{"formula": "InTeCl", "sg": "P21/c", "xc": "DFT-r2SCAN", "high-frequency dielectric constant ε∞ (r2SCAN)": 5.93}